1. Ge2 Mo5 Si3 [P4/mmm]: GGA-PBEsol formation energy -0.09 eV per atom
2. zinc-blende carborundum, biaxially strained by -0.5% in the (111) plane: GFN1-xTB (tight binding) lowest zone-center optical phonon frequency (negative if imaginary) 691.3 cm^-1
3. Bi4 Sb1 Y5 [Immm]: SCAN (remark: doubtful: it includes the strain energy of another functional's geometry) formation energy -1.13 eV per atom
4. Ge1 Ni3 [P6_3/mmc], uniaxial strain ∥ [1-100]: +2.4%: PET-OMat-S (machine-learned potential) strain energy 4.075 meV atom⁻¹, uniaxial stress σ (positive in tension) 4.732 GPa
5. In2 N5 Sc3 [I4/mmm]: GGA-PBEsol calculated band gap 0.36 eV
6. Al4NP3 [Amm2], +1.5% biaxial strain in the (001) plane: r²SCAN (remark: doubtful: the gap is so narrow that the bands may be crossed or inverted) calculated minimum direct energy gap 0.122 eV
7. Ba2MgCl6 [P-62m]: HSE lowest zone-center optical phonon frequency (negative if imaginary) -45.57 cm^-1
8. bcc elemental sodium: HSE mean density of states in a window of roughly ±0.2 eV centred on E_F 0.406 states/eV per atom, ⟨v_F⟩ 12.20 10⁵ m/s
9. Al1 Ta1 W2 [P4_2/mmc]: r²SCAN phonon resistivity ρ_ph perpendicular to c at T = 300 K 61.04 micro-ohm cm, c-axis electron-phonon resistivity at 300 K 46.62 micro-ohm cm, electron-phonon interaction constant lambda 0.373, electron mean free path λ (300 K) 6.306 nm
10. Au1 Zr7 [P4/mmm]: PET-OMAD-S (machine-learned potential) (remark: doubtful: it relaxed to a cell whose proportions differ from the given one's by over 8%) lowest zone-center optical phonon frequency (negative if imaginary) 72.13 cm^-1
11. Mn1 O1 Zr3 [Pm-3m], ε = -3% along [110], all other strain components zero: r²SCAN magnetic moment 0.55 μB per atom
12. TiPdAl5 [P4/mmm]: SG4 mean density of states in a window of roughly ±0.2 eV centred on E_F 0.495 states/eV per atom
13. Ca1 Ir3 Ti2 [P4/mmm]: GGA-PBEsol elastic constant C33 274.7 GPa, elastic constant C44 65.90 GPa, Poisson's ratio ν_H in the Hill approximation 0.291, longitudinal wave velocity of the polycrystalline aggregate 4.620 km s⁻¹, polycrystalline shear wave velocity 2.510 km s⁻¹, Debye temperature from elastic constants 329.6 K
14. O2 P1 [C2]: optPBE-vdW calculated minimum direct energy gap 2.672 eV
15. As3 P1 Si2 Zn2 [C2], (001) plane strained biaxially by +3%, remaining dimensions unchanged: GGA-PBEsol (remark: doubtful) ε_s 15.1
16. Al3 In1 Sb4 [P-43m], under 2 GPa pressure: mBJ calculated band gap 1.39 eV